First-principles data

We ran r2SCAN+rVV10 on a neutral Te atom on Si's site in Br-covered Si(001)-2×1 (2.36 nm² supercell) (remark: this method missed its lab check) and found that its segregation energy from layer 9 to the outermost layer with the Br at that surface site desorbed as ½ Br₂, negative if favored is -0.41 eV.